P4/mbm Ta3B2(100) on F-43m TiPtGe(110) | r2SCAN+rVV10 with HSE06 band edges (remark: this method failed a lab check: a barrier's change between two metals on one substrate) | electron barrier: 1.11 eV | hole barrier: 0.39 eV
Al0.75Ga0.25As0.8125P0.1875/AlAs on GaAs(001) | HSE06 + SOC | electron barrier from the first layer into the second: -0.044 eV | hole barrier from the first layer into the second: 0.074 eV | computed first layer's gap: 1.941 eV | computed second layer's gap: 1.971 eV
P21/m ZrTe3(001) on Pnma CaTiO3(010) | r2SCAN+rVV10 (remark: this method failed a lab check: work of separation) | work of separation: 0.44 J/m²
Im-3m Fe (110)/Im-3 IrP3 (110) | r2SCAN+rVV10 (remark: this method failed a lab check: work of separation) | work of separation: 3.52 J/m²
CoSi2 (110)/monolayer Bi2Se3 | r2SCAN+rVV10 (remark: the sheet didn't stay whole) | unrelaxed work of separation: 1.561 J/m² | spacing: 2.263 Å | work function of the contact: 4.989 eV | change of vacuum level on adding the sheet: 0.003 eV
GaN channel with an a-Al0.9Sm0.1O1.5 dielectric | r2SCAN with hybrid band edges (remark: a learned potential made the glass; 4f levels left out) | hole barrier: 1.466 eV
P-421c Pd4S(100) on P-4m2 AlGaAs2(112) [zincblende (110)] | r2SCAN+rVV10 with HSE06 band edges (remark: this method failed a lab check: a barrier's change between two metals on one substrate) | electron barrier: 1.00 eV | hole barrier: 0.75 eV
Au (111) on a Si-terminated Ti3SiC2 (0001) substrate | r2SCAN+rVV10 | work of separation: 2.76 J/m² | work of adhesion (at most twice the metal's surface energy): 2.45 J/m² | contact angle: 0 degrees | spacing: 2.00 Å